Computed values

Within AMSET in r2SCAN with spin-orbit coupling, NaBiTe2 (R-3m) (temperature: 600, carriers: holes, doping: 19) is found to have a thermoelectric power from AMSET for 10¹⁹ holes/cm³ at 600 K of 571 μV K⁻¹.